DFT results

compound & symmetry & functional & remark & highest-frequency Γ mode without LO–TO splitting [cm⁻¹] \\
\hline
triclinic CrCu2Ba2F12 & P-1 & PBEsol+U & without LO-TO splitting & 621 \\
rhombohedral yttrium iodide (YI3) & R-3 & r²SCAN+rVV10 & without LO-TO splitting & 192 \\
trigonal AuMgLaP2 & P3m1 & r2SCAN & without LO-TO splitting & 330 \\
rhombohedral V3FeZn2O8 & R-3m & r²SCAN+U & has imaginary modes; without LO-TO splitting & 702 \\